Calculated properties

Si3N4(10-10) (β phase, clean surface + 1.5 adsorbed HCl per nm²), lateral cell area of 1.32 nm²
functional: r²SCAN+rVV10
remark: a rebuilt layer, which a real surface needn't reach
avg. Bader partial charge prior to modification, surface Si binding 1 added Cl: 3.12 e
q_Si from Bader analysis, averaged over surface Si with 1 bonded added Cl, after modification: 3.19 e
average backbond length to N before the modification for surface Si bound to 1 of the added Cl (intact backbonds only): 1.644 angstrom
mean bond distance from surface Si carrying 1 added Cl to its back-bonded N neighbours, intact bonds, after modification: 1.719 angstrom

initially clean a-InGaZnO4 after O → 2 Cl exchange at 6.0 O sites per nm², lateral cell area of 1.16 nm²
functional: r²SCAN+rVV10
remark: a rebuilt layer, which a real surface needn't reach; one patch of a glass that a learned potential made
avg. Bader partial charge prior to modification, surface Zn binding 2 added Cl: 1.29 e
q_Zn from Bader analysis, averaged over surface Zn with 2 bonded added Cl, after modification: 1.26 e
average backbond length to O before the modification for surface Zn bound to 2 of the added Cl (intact backbonds only): 1.983 angstrom
mean bond distance from surface Zn carrying 2 added Cl to its back-bonded O neighbours, intact bonds, after modification: 1.926 angstrom